Simulation summary

LaPtAuSn2 (P4/nmm) was studied in r²SCAN, where its states at Fermi level with spin-orbit coupling equals 0.35 per eV per atom.
Within r²SCAN, tetragonal Ir₃MgNb₂ (P4/mmm) is found to have a states at Fermi level with spin-orbit coupling of 0.77 per eV per atom and a cohesive energy with spin-orbit coupling of 6.14 eV/atom.
cubic AuInNiZr (F-43m) was studied in r²SCAN, where its states at Fermi level with spin-orbit coupling equals 0.49 per eV per atom.
tetragonal FeIr₆Ru (P4/mmm) was studied in r²SCAN, where its states at Fermi level with spin-orbit coupling equals 0.73 per eV per atom and its cohesive energy with spin-orbit coupling equals 6.22 eV/atom.
Within r²SCAN, tetragonal La₂Ni₄PdSb₃ (P-4m2) is found to have a states at Fermi level with spin-orbit coupling of 0.64 per eV per atom.
Within r²SCAN, orthorhombic As₃Ni₄Sn (Imm2) is found to have a states at Fermi level with spin-orbit coupling of 0.41 per eV per atom.
orthorhombic CaGaIn₂Sn (Cmcm) was studied in r²SCAN, where its states at Fermi level with spin-orbit coupling equals 0.40 per eV per atom.
Within r²SCAN, monoclinic PdSc₂Sn₂ (C2/m) is found to have a states at Fermi level with spin-orbit coupling of 0.61 per eV per atom.
tetragonal CCa₂Ir (P4/mmm) was studied in r²SCAN, where its states at Fermi level with spin-orbit coupling equals 0.45 per eV per atom and its cohesive energy with spin-orbit coupling equals 4.86 eV/atom.
Ca3Au3Sn2 (Cmcm) was studied in r²SCAN, where its states at Fermi level with spin-orbit coupling equals 0.55 per eV per atom.
Within r²SCAN, tetragonal Au₅SnZn (P4/mmm) is found to have a states at Fermi level with spin-orbit coupling of 0.34 per eV per atom.
hexagonal InPo (P6₃/mmc) was studied in r2SCAN+rVV10, where its states at Fermi level with spin-orbit coupling equals 0.018 per eV per atom.
cubic Ba₆NSSn₂ (Fm-3m) was studied in r2SCAN+rVV10, where its states at Fermi level with spin-orbit coupling equals 0.74 per eV per atom.
Within r²SCAN, tetragonal Al₂Rh₅SnY₂ (P4/mbm) is found to have a states at Fermi level with spin-orbit coupling of 0.15 per eV per atom.
La2CuHfS5 (Cmc21) was studied in r²SCAN, where its states at Fermi level with spin-orbit coupling equals 0.18 per eV per atom and its cohesive energy with spin-orbit coupling equals 5.54 eV/atom.
rhombohedral PaS₄U₃ (R-3m) was studied in r²SCAN, where its states at Fermi level with spin-orbit coupling equals 0.95 per eV per atom.